Ca-Si co-doped wurtzite AlN with 16.7% Ca and 16.7% Si on the cation sites, (0001) film, +1% biaxial strain, Al32Ca8Si8N48 SQS cell, homogeneous polarization switching via the h-BN-like structure; HSE06 on r2SCAN+rVV10 geometries; computed band gap (at the transition state) 3.70 eV
(111)-oriented rock-salt SrO/BaO superlattice, R-3m phase, 2/2 cation-layer periodicity, no external stress; HSE06 on r2SCAN+rVV10 geometries (remark: not checked against measurements); computed band gap 3.83 eV
single layer of SnS-type GeTe, structure relaxed starting from a polar configuration; HSE06 on r2SCAN+rVV10 geometries (remark: not checked against measurements); computed band gap 1.18 eV
polar o-HfO2 co-doped on the cation sublattice with Sc (3.12%) and V (3.12%), cell and ions relaxed to zero stress, single Hf30ScVO64 SQS cell; r²SCAN (remark: not checked against measurements); computed band gap (counting any defect levels) 1.96 eV